DFT results

Ta3Nb3C2P4 (P-3m1)
functional: PBEsol
E<sub>f</sub>: -0.54 eV atom⁻¹

In<sub>7</sub>GaNSb<sub>7</sub> (Cm)
functional: PBEsol
E<sub>f</sub>: 0.02 eV atom⁻¹

Ba<sub>2</sub>SnTiO<sub>6</sub> (P4/mmm)
functional: PBE
E<sub>f</sub>: -2.61 eV atom⁻¹

ordered KInI<sub>0.5</sub>Cl<sub>0.5</sub>Br (P4mm)
functional: PET-OMat-S (machine-learned potential)
E<sub>f</sub>: -1.25 eV atom⁻¹

ordered Rb<sub>0.5</sub>Li<sub>0.5</sub>S (P3m1)
functional: PBE
E<sub>f</sub>: -0.77 eV atom⁻¹

La2TiGaO6 (R-3)
functional: PBE
remark: doubtful: it includes the strain energy of another functional's geometry
E<sub>f</sub>: -2.85 eV atom⁻¹

Cu4SnAs (P4mm)
functional: MACE-MPA-0 (machine-learned potential)
E<sub>f</sub>: 0.03 eV atom⁻¹

HfNbO4 (C2/m)
functional: SevenNet-0+D3(BJ) (machine-learned potential)
E<sub>f</sub>: -2.94 eV atom⁻¹

LaYSc<sub>2</sub>O<sub>6</sub> (P4/mmm)
functional: WC
remark: doubtful: it includes the strain energy of another functional's geometry
E<sub>f</sub>: -3.51 eV atom⁻¹

Nb<sub>2</sub>CoCu (Pm)
functional: PET-OMat-S (machine-learned potential)
E<sub>f</sub>: 0.02 eV atom⁻¹

ordered Ge<sub>0.5</sub>Si<sub>4.5</sub>C (Pm)
functional: PBEsol
E<sub>f</sub>: 0.16 eV atom⁻¹

Pb<sub>2</sub>Sn<sub>3</sub>C<sub>5</sub> (C2)
functional: PBE
E<sub>f</sub>: 1.02 eV atom⁻¹

tetragonal perovskite SrHfO<sub>3</sub>
functional: PBE
E<sub>f</sub>: -3.32 eV atom⁻¹
experimental value: SrHfO3 (Pnma): formation enthalpy = -426.26 kcal/mol (298 K)

Fe<sub>2</sub>CoNiB<sub>4</sub> (Pm)
functional: PET-OMat-S (machine-learned potential)
E<sub>f</sub>: -0.34 eV atom⁻¹

Fe3CoNi8 (Pmmm)
functional: PBEsol
E<sub>f</sub>: -0.07 eV atom⁻¹

Ti<sub>4</sub>AlGeC<sub>2</sub> (P-6m2)
functional: r2SCAN+rVV10
remark: doubtful: it includes the strain energy of another functional's geometry
E<sub>f</sub>: -0.87 eV atom⁻¹

Zr<sub>6</sub>FeTeS (P-6)
functional: PBEsol
E<sub>f</sub>: -0.72 eV atom⁻¹

HfSi2C3 (P3m1)
functional: PET-OMAD-S (machine-learned potential)
remark: doubtful: it includes the strain energy of another functional's geometry
E<sub>f</sub>: 0.45 eV atom⁻¹

Nb<sub>3</sub>TiO<sub>8</sub> (Cmmm)
functional: optB88-vdW
remark: doubtful: it includes the strain energy of another functional's geometry
E<sub>f</sub>: -3.00 eV atom⁻¹

Sc<sub>3</sub>Al<sub>2</sub>InN<sub>6</sub> (C2/m)
functional: MACE-MPA-0 (machine-learned potential)
E<sub>f</sub>: -1.22 eV atom⁻¹

NbSe<sub>2</sub>, sheet
functional: PBE
E<sub>f</sub>: -0.87 eV atom⁻¹

LiLaTi<sub>2</sub>O<sub>6</sub> (P4/mmm)
functional: PBE
E<sub>f</sub>: -2.99 eV atom⁻¹

HfRu2IrO8 (P2/m)
functional: LAK
remark: doubtful: it includes the strain energy of another functional's geometry
E<sub>f</sub>: -1.86 eV atom⁻¹

In<sub>5</sub>AlSb<sub>6</sub> (P-4m2)
functional: PET-MAD-S 1.6 (machine-learned potential)
E<sub>f</sub>: -0.24 eV atom⁻¹

TiSnS<sub>2</sub>Se<sub>2</sub> (Pm)
functional: PBE+D3(BJ)
E<sub>f</sub>: -0.78 eV atom⁻¹

BaPb (Cmcm)
functional: PBE
remark: doubtful: it includes the strain energy of another functional's geometry
E<sub>f</sub>: -0.60 eV atom⁻¹
experimental value: formation enthalpy = -36 kcal/mol (298 K)

Sr<sub>3</sub>Ru<sub>2</sub>SnO<sub>9</sub> (P4/mmm)
functional: PBE
E<sub>f</sub>: -1.90 eV atom⁻¹

MgNiHfO4 (P4122)
functional: PBE+U
E<sub>f</sub>: -2.94 eV atom⁻¹

ZrNb<sub>3</sub>O<sub>8</sub> (P2/m)
functional: PBEsol
E<sub>f</sub>: -2.82 eV atom⁻¹

CaMg<sub>7</sub>Si<sub>4</sub> (P-43m)
functional: PBE
E<sub>f</sub>: -0.18 eV atom⁻¹

LaScO<sub>3</sub> (C2/m)
functional: r2SCAN
E<sub>f</sub>: -3.78 eV atom⁻¹

MgPb<sub>2</sub>S<sub>2</sub>Se (Immm)
functional: PBE
E<sub>f</sub>: -0.76 eV atom⁻¹